Calculated properties

Ag on Si's site in ZrSiO4 (I41/amd) was studied in DFT (r2SCAN) (remark: the spin is unsure; this charge state isn't settled), where its on-site magnetic moment of Ag in the +2 charge state, integrated over the PAW sphere equals -0.01 μ_B, its on-site magnetic moment of Ag in the 0 charge state, integrated over the PAW sphere equals 0.19 μ_B and its on-site magnetic moment of Ag in the -2 charge state, integrated over the PAW sphere equals 0.45 μ_B.